DFT results

crystal  system  functional  remark  result
polar Pca2₁ phase of HfO₂ with 12.5 cat.% Al and compensating vacancies on 3.12% of O sites  (001) film, -2% biaxial strain, Hf₂₈Al₄O₆₂ SQS cell, single domain, axis 1 = long axis, axis 3 ∥ P (fluorite reference)  r2SCAN+rVV10  not checked against measurements; a more distorted form of the stress-free polar phase is lower  out-of-plane d33,f of a substrate-clamped film -4.43 pm/V
Ga on Hf's site near the interface of amorphous HfO2 on amorphous InGaZn4O7  0.7 Å into the amorphous HfO2 from interface 1, at a site bonded to 5 O  HSE06  one site in one model; this method missed its lab check  Fermi contact coupling of 17O at the atom carrying the most spin, charge state 0 -38.8 MHz
amorphous InGaZnO₄  Zn atom (bonded to 4 O at 1.87 to 2.19 Å) (the lower in coupling of 2 such), pristine, quenched model 2  r2SCAN  such values missed their lab check; a learned potential made the glass  ⁶⁷Zn quadrupolar coupling constant C_Q -31.4 MHz; EFG tensor asymmetry 0.37
amorphous SiO2 with 4.1 OH per nm²  reaction O-H* + O-Hf(OH)3* → (O)2Hf(OH)2* + H2O (condensation; following O-H* + HfCl4 → O-HfCl3* + HCl and then O-HfCl3* + H2O → O-HfCl2(OH)* + HCl and then O-HfCl2(OH)* + H2O → O-HfCl(OH)2* + HCl and then O-HfCl(OH)2* + H2O → O-Hf(OH)3* + HCl; the grafted Hf is bonded to one O and one OH of the surface), 1.45 nm² cell  r2SCAN+rVV10  may be largely strain; one patch of a glass that a learned potential made  product-state bond length of the newly formed Hf–O bond 2.00 Å
gas-phase reaction SiHCl3 + H2O → SiHCl2(OH) + HCl  -  ωB97M-V//PBE0-D3(BJ)  not checked against measurements; the barrier from the reactants' complex may be much higher  apparent enthalpy barrier of the single step at 298 K, relative to infinitely separated reactants 69.9 kJ mol⁻¹; one-step Gibbs free energy barrier at 298 K and 1 bar relative to the separated reactants 113 kJ mol⁻¹; one-step Gibbs free energy barrier at 500 K and 1 bar relative to the separated reactants 143 kJ mol⁻¹; one-step Gibbs free energy barrier at 700 K and 1 bar relative to the separated reactants 173 kJ mol⁻¹
MoI₄ + AlH(CH₃)₂ → MoHI₃ + Al(CH₃)₂I (gas-phase ligand exchange)  -  ωB97X-D3(BJ)  -  first reactant's reacting Mo–I bond length 2.53 Å; Mayer bond order in reactant 1 of the Mo–I bond involved in the reaction 1.28; Hirshfeld partial charge on the Mo atom of the first reactant 0.34 e; reacting Al-H bond distance in reactant 2 1.59 Å; Mayer's bond order for the reacting aluminum-hydrogen bond in the second-listed reactant 0.94; Hirshfeld atomic charge q(Al) in the second reactant 0.55 e
bare (100) face of TiN  reaction [C4H7O]* + Mo(PhEt)2 → [C4H7O]Mo(PhEt)* + PhEt (Mo(PhEt)2 = bis(ethylbenzene)molybdenum) at a full inhibitor layer of butanal (bound by butanal → C4H7O* + ½ H2; 5.6 per nm²), simulation cell cross-section 1.78 nm²  r2SCAN+rVV10  not checked against measurements; a higher saddle may lie on the way; from a constrained structure, not a true saddle  ΔE‡ relative to the separated reactants 4.05 eV
bare Cu(111)  O atom (bonded to C and Si) of intact adsorbed Si(nPr)(OMe)3, coverage 0.67 per nm²  PBEsol ΔSCF on r2SCAN+rVV10 geometries  its lab check passed, but had no case like this  oxygen 1s electron binding energy below the Fermi level after calibration against a single experimental peak 532.89 eV